Computed values

According to DFT (r2SCAN), VWRhPt (space group Pmmm) (+1.5% shear strain between [100] and [001]) (remark: without LO-TO splitting) has a top optical phonon of 238 cm-1. At the DFT (PBEsol) level, B₄N₂PAs (space group P3m1) (+1.5% [112̄0]/[0001] shear strain) (remark: without LO-TO splitting) shows a top optical phonon of 987 cm-1. According to hybrid DFT (HSE06), SrNa₂SiS₃Se (space group Cm) (remark: without LO-TO splitting) has a top optical phonon of 525 cm-1. At the DFT (PBEsol) level, Mg2Zn2S3Te (space group Amm2) (-3.6% uniaxial strain along [010]) (remark: without LO-TO splitting) shows a top optical phonon of 391 cm-1. According to DFT (r2SCAN), CsBeAs (space group P4/nmm) (remark: without LO-TO splitting) has a top optical phonon of 498 cm-1. According to DFT (r2SCAN), Ca₂NI (space group P6₃/mmc) ((101̄0) in-plane biaxial strain of +1%) (remark: without LO-TO splitting) has a top optical phonon of 465 cm-1. At the DFT (PBEsol) level, SrTiIrIn (space group F4̄3m) (remark: without LO-TO splitting) shows a top optical phonon of 202 cm-1. At the PET-OMat-S (machine-learned potential) level, SrCo2B2N (space group I4/mmm) (at 5 GPa) (remark: without LO-TO splitting) shows a top optical phonon of 1107 cm-1.